{"compound": "Sn3PbTe4", "space_group": "Pm-3m", "method": "PBE", "remark": "doubtful: the cell and its end members may not have kept one structure", "energy of mixing ΔE_mix (reference states: SnTe and PbTe, both in space group Fm-3m) [meV/atom]": 4.701}
{"compound": "SnPbTe2", "space_group": "P4/mmm", "method": "MACE-MPA-0 (machine-learned potential)", "remark": "doubtful: the cell and its end members may not have kept one structure", "energy of mixing ΔE_mix (reference states: SnTe and PbTe, both in space group Fm-3m) [meV/atom]": 4.540}